{"compound": "Al₇PBi₂Sb₄", "space_group": "R3m, no. 160", "method": "PET-OMAD-S (machine-learned potential)", "lowest Γ-point phonon frequency excluding acoustic modes (imaginary reported as negative) [cm^-1]": 25.35}
{"compound": "Ta₅Nb₂", "space_group": "I4/mmm, no. 139", "method": "PET-OMAD-S (machine-learned potential)", "lowest Γ-point phonon frequency excluding acoustic modes (imaginary reported as negative) [cm^-1]": 39.34}
{"compound": "CuIn₂SbSe₂", "space_group": "I-4m2, no. 119", "system": "in the CuIn₂AsSe₂ lattice", "method": "PBEsol", "compression modulus [GPa]": 76}
{"compound": "LaCoZn6", "space_group": "P4/mmm", "method": "PBEsol", "remark": "not the ground state", "compression modulus [GPa]": 85}
{"compound": "AlRu7", "space_group": "P2/m", "system": "on the lattice of AlCu7", "method": "r2SCAN", "average nearest-neighbor distance [Å]": 2.537, "average Ru-site bond length (12 nearest neighbors) [Å]": 2.558}
{"compound": "Cu₆Al", "space_group": "R-3, no. 148", "method": "r2SCAN", "volume [Å³/atom]": 12}
{"compound": "HoNi3B2", "space_group": "P6/mmm", "method": "PBEsol", "remark": "not the ground state; doubtful", "N(E) within ~0.2 eV of EF [states/eV per atom]": 1.364}
{"compound": "VMnFeGa", "space_group": "F-43m", "system": "+3.6% uniaxial strain along [111], other dimensions held", "method": "rVV10", "calculated E_gap [eV]": 0.0}